Calculated properties

crystal & symmetry & case & theory & result \\
\hline
ordered PbTe0.5S0.5 & R-3m & +3% biaxial strain in the (0001) plane, other dimensions held & PET-OMat-S (machine-learned potential) & lowest zone-center optical phonon frequency (negative if imaginary) -56.61 cm^-1 \\
scandium indium nitride Sc2InN3 & P-3m1 & - & r²SCAN+D3(BJ) & lowest zone-center optical phonon frequency (negative if imaginary) 127.2 cm^-1; orientationally averaged electronic relative permittivity εr,∞ 8.342 \\
ordered In0.75Ga0.25N & P3m1 & - & PBEsol & lowest zone-center optical phonon frequency (negative if imaginary) 63.40 cm^-1 \\
magnesium manganese arsenide MgMnAs2 & R3m & - & PET-OMat-S (machine-learned potential) & lowest zone-center optical phonon frequency (negative if imaginary) 46.38 cm^-1 \\
demicheleite-(I) (BiSI) & Pnma & - & PBE+D3(BJ) & lowest zone-center optical phonon frequency (negative if imaginary) 26.35 cm^-1; orientationally averaged electronic relative permittivity εr,∞ 10.41; n∞ (orientational average) 3.226 \\
ordered Mg0.25Cd0.25Zn0.5S & P3m1 & +0.5% biaxial strain in the (0001) plane & PBEsol & lowest zone-center optical phonon frequency (negative if imaginary) 37.84 cm^-1; orientationally averaged electronic relative permittivity εr,∞ 5.530; n∞ (orientational average) 2.352 \\
zirconium tantalum titanium silicide ZrTaTi2Si4 & Pmmm & - & PET-MAD-S 1.6 (machine-learned potential) & lowest zone-center optical phonon frequency (negative if imaginary) -102.8 cm^-1 \\
lead calcium oxide PbCa3O4 & C2/m & - & MACE-MPA-0 (machine-learned potential) & lowest zone-center optical phonon frequency (negative if imaginary) 59.43 cm^-1 \\